Computed values

r²SCAN ΔSCF on r²SCAN+rVV10 geometries predicts that an N atom (in a molecule with no bond to the surface; bonded to 2 H and Si; accepting an H bond from O, donating an H bond to O) of intact adsorbed SiMe3(NH2) on OH-terminated α-cristobalite SiO2(101) bearing 4.9 single Si–OH groups per square nanometer (coverage 0.61 per nm²) (remark: not checked against measurements) has a core-level N 1s binding-energy shift (relative to N bonded to 2 H and Si in gaseous SiMe3(NH2)) of 0.27 eV, an initial-state part of the N 1s shift (relative to N bonded to 2 H and Si in gaseous SiMe3(NH2)) of 1.15 eV and a final-state (screening) part of the N 1s shift (relative to N bonded to 2 H and Si in gaseous SiMe3(NH2)) of -0.88 eV.
PBEsol ΔSCF on r²SCAN+rVV10 geometries predicts that a Cl atom (in Cl3Hf; bonded to Hf; Cl-Hf 2.35 Å) of reacted HfCl4 (split into Cl3Hf (on Hf and O) and Cl (on Hf)) on bare a-HfO2 surface (coverage 0.84 per nm²) (remark: its lab check passed, but had no case like this; one small patch, and a learned potential made the glass; other products may be lower) has a core-level Cl 2p3/2 binding energy (from the vacuum level of the adsorbate-free surface, calibrated to one measured line) of 203.81 eV.
RPBE + harmonic transition-state theory on rescaled r²SCAN geometries and vibrations gives helium interstitial migration in Ni2Si (Pnma, no. 62) (in the slowest direction, along [100]) (remark: not checked against measurements; an unconverged hop may be higher; most of the impurity would be trapped at vacancies, so a measured diffusivity would be lower) a log10 of the diffusivity in m²/s (100 °C) of -14.5, a log10 of the diffusivity in m²/s (400 °C) of -10.7, a log10 of the diffusivity in m²/s (800 °C) of -9.1, an activation energy of diffusion (Arrhenius slope at 400 °C) of 0.60 eV and a log10 of the diffusion prefactor D0 in m²/s (400 °C) of -6.2.
rev-vdW-DF2 predicts that SiH2I2 adsorbed on the clean Cu(100) surface (coverage 0.99 per nm², intact) (remark: at best metastable, as a reacted form is lower in r2SCAN+rVV10) has a shortest bond from adsorbate Si to surface Cu of 2.30 Å.
RPBE gives a single ruthenium adatom on Ta(110) whose surface layer is a quarter Co (remark: the same calculation in r2SCAN+rVV10 missed its lab check on metal adatoms; the adatom is metastable, as it's lower once it enters or rearranges the surface; it's partly embedded in the top layer; the slab's magnetism may be an artefact; the added element's arrangement is assumed) an adsorption energy from the free atom (negative if bound) of -6.035 eV.
DFT (r2SCAN) predicts that As on In's site at the In core of the 30° Shockley partial in InP (F-43m, no. 216) (Burgers vector 1/6⟨112⟩, line along ⟨110⟩, glide plane (111), core structure: glide set, with its core atoms paired along the line, one defect per 16.7 Å of line) has a distance from As to its nearest atom (at the core, charge +2) of 2.35 Å, a Löwdin charge of As (at the core, charge +2) of 0.25 e, a distance of its best site from the core's centre (charge +2) of 0.9 Å and an excess Voronoi volume of its best site in the clean core (charge +2) of 5.0 %.
transition-state theory on RPBE with r²SCAN+rVV10's prefactor gives isolated Pd_ad on pseudomorphic Pd_2ML/Mo(110) (remark: not checked against measurements; the adatom is partly embedded, or the surface buckles under it; probably depends on the cell's size; the added element's arrangement is assumed; the prefactor is assumed, and may be tenfold off) a rate per path of exchange with a surface atom (25 °C) of 5.5e-06 s⁻¹, a rate per path of exchange with a surface atom (100 °C) of 0.020 s⁻¹, a rate per path of exchange with a surface atom (250 °C) of 230 s⁻¹ and a rate per path of exchange with a surface atom (400 °C) of 40000 s⁻¹.
r²SCAN+rVV10 gives charge-compensated Ga-doped tetragonal Hf0.75Zr0.25O2 (P42/nmc) with Ga on 12.5% of cation sites and vacancies on 3.12% of O sites (stress-free, one quasi-random Hf21Zr7Ga4O62 cell) (remark: the tetragonal cell is distorted, and is tetragonal only on average) an effective coordination number of O of 3.2 and a mean bond length of O of 2.103 Å.
ωB97M-V/SMD//B3LYP-D4 gives the aqueous cleavage of the Si-O bond of Si(OSiH3)2(O⁻)-OSiH3 (a cluster model of SiO2 in an alkali) by acid hydrolysis with H3O⁺ (3 further explicit waters, etchant at 1 mol/L, associative path) (remark: this method missed its lab check) an electronic energy of the reactant complex relative to the separated reactants of -118.7 kJ/mol, an electronic energy of the first transition state relative to the separated reactants (Si-O forms) of -90.4 kJ/mol, an electronic energy of the first intermediate relative to the separated reactants (adduct) of -94.1 kJ/mol, an electronic energy of the second transition state relative to the separated reactants (H transfer) of -64.0 kJ/mol, an electronic energy of the second intermediate relative to the separated reactants (adduct) of -72.8 kJ/mol and an electronic energy of the third transition state relative to the separated reactants (H transfer) of -67.4 kJ/mol.
rev-vdW-DF2 gives *CH3OH → *CH2OH + *H on PF3*-precovered Rh(111), 3.0 PF3* nm⁻² (1.01 nm² cell) (remark: this method missed its lab check on clean surfaces' barriers) an activation barrier from the adsorbed reactant of 0.67 eV, a reverse activation barrier from the separately adsorbed products of 0.78 eV and an energy of the transition state less that on the clean surface, both relative to the gas of -0.13 eV.
r²SCAN+rVV10 predicts that the etch step SF4(g) → F (on 2 Sr) + F (on 3 Sr and 1 Ti) + SF2 (on 2 O and 2 Sr), with the surface's Ti-O, Sr-O and Sr-O parted (SF4 breaking its S-F bond) on bare (001) face of tetragonal-phase SrTiO3, terminated by a SrO plane (1.21 nm² cell) has a zero-point correction to the reaction energy (from the separated reactants to the product) of -0.01 eV.
DFT (r2SCAN) gives an O atom (neighbours Zn at 1.97 Å (which has 3 O), In at 2.15 Å (6 O), In at 2.15 Å (6 O), In at 2.31 Å (6 O); 2.7 Å from the defect) at interstitial H (charge -1; as H on metal; nearest metals Zn at 1.7 Å, In at 2.1 Å, In at 2.2 Å, In at 3.0 Å and In at 3.0 Å) in a-In-Zn-O (cation ratio In:Zn = 2:1) (remark: not checked against measurements; a learned potential made the glass; usually not the lowest form at this charge; without the cell's charged background, about 0.2 eV higher per unit of positive charge; with the core hole its sign may differ) an initial-state O 1s binding-energy shift (relative to its element's mean in the defect-free film) of -0.09 eV and an initial-state O 1s binding-energy shift (relative to the same atom without the defect) of -0.35 eV.
r²SCAN molecular dynamics predicts that one impact of a neutral 5 eV H atom on clean (0001) surface of ruthenium (incident along the normal, on a line that passes 0.77 Å from Ru at the top and 1.30 Å from Ru 2.0 Å below the top, slab at 0 K, depths below the host's highest atom, negative above it) (remark: one trajectory, not a mean; leaves out the loss to the electrons, which may be larger) has a kinetic energy of the projectile (at 0.3 fs) of 5.47 eV, a kinetic energy of the projectile (at 2.1 fs) of 6.68 eV, a kinetic energy of the projectile (at 3.8 fs) of 7.55 eV, a kinetic energy of the projectile (at 6 fs) of 2.93 eV, a kinetic energy of the projectile (at 8.1 fs) of 7.06 eV and a kinetic energy of the projectile (at 9.8 fs) of 6.43 eV.
DFT (LDA) gives wurtzite-structure BeO with 8.33% of its cation sites occupied by Mg (stress-free, one quasi-random Be44Mg4O48 cell, uniform polarization reversal through the layered hexagonal structure) (remark: the same calculation in r2SCAN+rVV10 missed its lab check; real films switch at far lower fields) an intrinsic coercive field from the path's steepest slope (forward) of 46.3 MV/cm and an intrinsic coercive field from the path's steepest slope (backward) of 46.0 MV/cm.
harmonic transition-state theory on optB88-vdW//rev-vdW-DF2 gives the elementary step Al(CH3)2Cl* → Al(CH3)2* + Cl* over Al/Sc-terminated Al3Sc(111) with 16.4 Al adatoms per nm² (1.16 nm² cell) (remark: the same calculation in rev-vdW-DF2 missed its lab check on clean surfaces' barriers; the surface itself rearranges; an adsorbed state may be short-lived; may be too fast, as any rise to the separated fragments isn't counted) a log10 of the forward rate constant in s⁻¹ (200 °C) of 9.1, a log10 of the forward rate constant in s⁻¹ (300 °C) of 9.8 and a log10 of the forward rate constant in s⁻¹ (400 °C) of 10.3.
r²SCAN+rVV10 predicts that the GaN(10-10) surface carrying 4.1 adsorbed chlorine atoms per nm², with no adsorbates beforehand (0.99 nm² cell) has a mean Bader charge before the modification (surface N bonded to 1 Cl of the added atoms) of -1.59 e, a mean Bader charge after the modification (surface N bonded to 1 Cl of the added atoms) of -1.15 e, a mean length of the intact back bonds to Ga before the modification (surface N bonded to 1 Cl of the added atoms) of 1.858 Å and a mean length of the intact back bonds to Ga after the modification (surface N bonded to 1 Cl of the added atoms) of 1.979 Å.
LAK on r²SCAN geometries predicts that a Ga atom (bonded to 4 O at 1.80 to 1.88 Å) in a-Ga-Zn-O (cation ratio Ga:Zn = 1:2) (defect-free, quenched sample 6) (remark: such values missed their lab check; a learned potential made the glass; the sign means little, as η is near 1) has a quadrupole coupling C_Q of ⁷¹Ga of -11.8 MHz.
DD-PBE0 on HSE06 geometries gives the lanthanum-hafnium pair (La_Al–Hf_Al) in corundum (Al2O3) (charge 0, spin 1/2, about C3 symmetry, nucleus: Al with 6 O at 1.82 to 1.99 Å, 2.89 Å from the atom with the most spin, mean of 3 alike) (remark: the isotropic part lacks core polarization) an isotropic ²⁷Al hyperfine coupling a of 4.97 MHz and an axial ²⁷Al hyperfine coupling b (A∥ = a + 2b) of 0.45 MHz.
DFT (r2SCAN) gives an Si-site B substitution at the coincidence interface joining tetragonal MoSi2(110) to O-terminated α-quartz-type SiO2(0001) (most stable site, one solute atom per 1.59 nm², matched at 9:7 surface cells, rotated by 19°, SiO2 strained by 4.4% and 4%) (remark: an idealized interface, with no sites tried inside the SiO2; the partner has distorted) a shortest B-O distance from the solute of 1.37 Å, a Bader charge of the B solute of -0.15 e and a Voronoi volume of the B solute of 12.8 Å³.
r²SCAN on r²SCAN+rVV10 geometries gives a Si atom (in a molecule with no bond to the surface; bonded to 3 O and C) of intact adsorbed SiPh(OMe)3 on β-Si3N4(0001) slab terminated by 6.0 NH2 and 6.0 NH per square nanometer of surface (coverage 0.67 per nm²) a Bader charge of Si (ground state) of 3.10 e, a Bader charge of Si (with the core hole, counting its charge) of 2.97 e and an adsorbate's gain of Bader electrons with the core hole (which overstates the charge transfer) of 0.06.
LAK on r²SCAN geometries gives an In atom (bonded to 6 O at 2.10 to 2.37 Å) in In-Ga-Zn oxide (amorphous, 1:1:4 metal atomic ratio) (defect-free, quenched sample 6) (remark: such values missed their lab check, which had only other elements; a learned potential made the glass) a quadrupole coupling C_Q of ¹¹⁵In of 164 MHz.
r²SCAN + one-dimensional multiphonon theory with HSE06 coupling gives vanadium (V, which isn't a vacancy) on Si's site next to a vacancy of Si in 4H-SiC (P63mc) (on the hexagonal site of Si and the quasi-cubic site of Si, net spin 0 μB at charge +1 and 1 μB at charge 0, in a metastable form at charge +1) (remark: the same atoms are lower as another defect; the spin is unsure; may be a broken-symmetry spin state; one charge would lose its carrier to a band; such values missed their lab check badly, and real capture can be far faster) a direct multiphonon capture cross-section at 300 K (hole capture at charge 0) of 1.7e-17 cm².
binary-encounter-Bethe (BEB) theory on G0W0 levels//ωB97X-D3(BJ) predicts that gaseous Si(CF3)Cl (name: chloro(trifluoromethyl)silicon) (remark: not checked against measurements) has a total electron-impact ionization cross section at 12 eV of 0.238 Å², a total electron-impact ionization cross section at 15 eV of 1.01 Å², a total electron-impact ionization cross section at 20 eV of 3.03 Å², a total electron-impact ionization cross section at 30 eV of 6.59 Å², a total electron-impact ionization cross section at 50 eV of 9.91 Å² and a total electron-impact ionization cross section at 70 eV of 11.0 Å².
ωB97X-D3(BJ) predicts that the insertion reaction MoBr4 + SiCl2 → Mo(SiBrCl2)Br3 in the gas phase has a Mo-Br distance (broken bond, in the product) of 3.79 Å, a Mo-Br Mayer bond order (broken bond, in the product) of 0.06, a Mo-Si distance (new bond in the product) of 2.43 Å, a Mo-Si Mayer bond order (new bond in the product) of 1.02, a Si-Br distance (new bond in the product) of 2.20 Å and a Si-Br Mayer bond order (new bond in the product) of 1.18.
binary-encounter-Bethe (BEB) theory on G0W0 levels//ωB97X-D3(BJ) predicts that gaseous WI (name: tungsten monoiodide) (remark: not checked against measurements) has a peak total electron-impact ionization cross section of 13.2 Å² and an electron energy at the peak of the ionization cross section of 52 eV.
transition-state theory with Eckart tunneling on ωB97M-V//ωB97X-D3(BJ) gives the gas-phase reaction AlH(CH3)2 + HN(CH3)2 → AlH(N(CH3)2)(CH3) + CH4 (remark: this method missed its lab check on rates) a log10 of the reaction probability per collision (100 °C, high-pressure limit) of -6.9, a log10 of the reaction probability per collision (200 °C, high-pressure limit) of -6.7, a log10 of the reaction probability per collision (300 °C, high-pressure limit) of -6.4 and a log10 of the reaction probability per collision (400 °C, high-pressure limit) of -6.2.
TASK predicts that interstitial O near the interface of amorphous Al2O3 on amorphous SiO2 (5.5 Å into the amorphous SiO2 from interface 1, bonded to 2 Si at charge +1, bonded to 2 Si at charge -2) (remark: one site in one model; shallow levels aren't counted; includes a wider rearrangement of the stack; the defect moves or rebonds away from this site; its depth differs with its charge) has a stable charge with the Fermi level at the VBM of amorphous Al2O3 of 0.00 e and a stable charge with the Fermi level at the CBM of amorphous Al2O3 of -2 e.
r²SCAN with HSE06 band edges gives calcium replacing hafnium in HfZrO4 (P-1, no. 2) (an ordered alloy, with the pure elements as reservoirs) (remark: not checked against measurements) a formation energy with Fermi level in mid gap of 3.72 eV and a most stable charge with Fermi level in mid gap of -2 e.
detailed balance with unit sticking on optB88-vdW//rev-vdW-DF2 gives ring fragment cyclo[CH(SiH3)CHCHCHCH] on Ni/Si-terminated NiSi(010), axes b < a < c (remark: the same calculation in rev-vdW-DF2 missed its lab check on binding energies) a log10 of the desorption rate constant in s⁻¹ (200 °C) of -5.9, a log10 of the desorption rate constant in s⁻¹ (300 °C) of -1.3 and a log10 of the desorption rate constant in s⁻¹ (400 °C) of 1.9.
DFT (r2SCAN) predicts that the vacancy-magnesium pair (Va_Ga–Mg_Ga) in monoclinic Ga2O3 (on the Ga site with 4 O neighbours at a mean 1.84 Å and the Ga site with 6 O neighbours at a mean 2.00 Å, net spin 1 μB at charge +1 and 2 μB at charge 0, in a metastable form at charge +1 and 0) (remark: the same atoms are lower as another defect; may be a broken-symmetry spin state; one charge is never the lowest (negative U); the pair isn't bound at some charges; from an extrapolated curve; such values missed their lab check) has a relaxation energy (charge +1, from the geometry of charge 0) of 0.75 eV and a Huang Rhys factor (charge +1, from the geometry of charge 0) of 20.
HSE06 on r²SCAN+rVV10 geometries predicts that wurtzite-structure AlN with 33.3% of its cation sites occupied by Y ((0001) film at -1% biaxial strain, one quasi-random Al32Y16N48 cell, uniform polarization reversal through the layered hexagonal structure) has a computed band gap (at the transition state) of 3.0 eV.
binary-encounter-Bethe (BEB) theory on Hartree-Fock orbitals with an ωB97M-V threshold predicts that gaseous Cr(CO)5(NCMe) (name: (acetonitrile)pentacarbonylchromium) (remark: not checked against measurements; its ionization threshold is unsure) has a total electron-impact ionization cross section at 50 eV of 19.8 Å², a total electron-impact ionization cross section at 70 eV of 22.2 Å², a total electron-impact ionization cross section at 100 eV of 22.8 Å², a total electron-impact ionization cross section at 200 eV of 19.7 Å², a total electron-impact ionization cross section at 500 eV of 12.3 Å² and a total electron-impact ionization cross section at 1000 eV of 7.69 Å².